Computed values

According to r²SCAN, LaAg5 (space group P6/mmm) has a lattice constant a of 5.610 Å, a lattice constant c of 4.674 Å, a density of 8.842 g/cm³ and a mean distance to the nearest neighbour of 2.890 Å.